GGA-PBEsol predicts that a neutral Li vacancy in Li3BaTa4O12 (space group Im-3) (40-atom cell, from the pure elements) has a defect formation energy of 1.64 eV.
r²SCAN gives the (11-20) face of Fe2Co (space group P-6m2, #187) (4.9 Å film) (remark: doubtful: the reference from which the result counts may be unsound) a γ_surf of -0.02 J/m2.
MACE-MPA-0 (machine-learned potential) gives the (10-11) face of HfCu2 (space group P6/mmm, #191) (6.7 Å film) a γ_surf of 1.46 J/m2.
HSE gives the (11-20) face of ordered GeSe0.5Te0.5 (space group R3m, #160) (6.1 Å film) a CBM depth below vacuum of 4.14 eV.
GGA-PBEsol gives the (110) face of ordered Ta0.2Nb0.8Mo (space group P4/mmm, #123) (9.0 Å film) (remark: doubtful) an average DOS within approximately ±0.2 eV of the Fermi level of 0.900 states/eV per atom.
TPSS predicts that the (100) surface of Al6AsSb5 (space group C2) (6.4 Å film) (remark: doubtful: it includes the strain energy of another functional's geometry) has a γ_surf of 0.59 J/m2.
r²SCAN predicts that Ge substituting for Si in Lu2SiO5 (space group P21/c) (1 in 4) has an energy of substitution of 3.74 eV.
BEEF-vdW gives Co substituting for Zn in AgZn2Ga (space group P4/mmm) (1 in 16) (remark: doubtful: it includes the strain energy of another functional's geometry) an energy of substitution of 0.03 eV.
GGA-PBEsol gives Li substituting for Pd (next to 3 In and 9 Pd) in Pd2CuIn (space group P3m1) (5.56% Li) an average DOS within approximately ±0.4 eV of the Fermi level of 0.535 states/eV per atom.
r²SCAN predicts that a Te-for-Br substitution in NaHClBr (space group Cm, #8) (1 in 9) has a theoretical largest Eg near the Fermi energy of 2.998 eV and a theoretical HOMO-LUMO energy gap ΔEHL of 1.134 eV.
BLYP predicts that the (001) face of Ag3Te2 (space group P-421m, #113) (10.2 Å film) has an average DOS within approximately ±0.2 eV of the Fermi level of 0.651 states/eV per atom.
HSE predicts that the (11-20) face of Au3In3Sn (space group R-3, #148) (8.2 Å film) has a theoretical band-gap energy of 0.00 eV.
SevenNet-0 (machine-learned potential) gives Sc5S2 (space group C2/c, #15) a lowest zone-centre optic mode frequency (negative when imaginary) of 108.1 1/cm.
GGA-PBEsol gives As substituting for P in BaMnP (space group P4/nmm) (1 in 8) an average DOS within approximately ±0.4 eV of the Fermi level of 0.776 states/eV per atom, a DOS spin polarization near EF of -24.34 %, a net spin magnetic moment per cell of 12.1 μ_B and a largest atomic spin magnetic moment of 1.578 μ_B.
HSE predicts that the (101) face of Ta5RhPt4 (space group P4/mmm, #123) (8.3 Å film) has a WF of 4.51 eV.
MS-B86bl predicts that an In-for-Ge substitution (site 4 of 4) in Sn5Ge7 (space group P2, #3) (1 in 14) (remark: doubtful: it includes the strain energy of another functional's geometry) has an energy of substitution of 0.35 eV.
rVV10 predicts that a nanosheet of ScInSnF6 (space group P3, #143) (1 layer) has a cleavage energy of 0.38 J/m2.
HSE12 predicts that the (101) face of EuZnSbF (space group P4/nmm, #129) (7.7 Å film) (remark: doubtful: this k-mesh is coarse for a metal) has a CBM depth below vacuum of 2.99 eV.
r²SCAN predicts that ordered Mg0.4Zn0.6S (space group C2, #5) has a theoretical band-gap energy of 3.23 eV.
HSE gives a neutral N interstitial in Nb3Mo3CoAl (space group R3) (32-atom cell) an average DOS within approximately ±0.4 eV of the Fermi level of 0.553 states/eV per atom, a DOS spin polarization near EF of 8.18 %, a net spin magnetic moment per cell of 9.932 μ_B and a largest atomic spin magnetic moment of 2.251 μ_B.
SevenNet-l3i5 (machine-learned potential) gives the (110) surface of CsVCl6 (space group F-43m) (17.7 Å film) a γ_surf of 0.04 J/m2.
GGA-PBEsol gives Ca2Ag (space group Pnma, #62) an E_form of -0.21 eV per atom.
PET-OMat-S (machine-learned potential) predicts that Ti2WB2 (space group P4/mbm, #127) has a bulk modulus K of 231 GPa.
OFR2 gives a neutral missing Ga atom (site 3 of 3) in In3Ga3SeTe5 (space group Cm, #8) (36-atom cell) a theoretical HOMO-LUMO energy gap ΔEHL of 0.000 eV.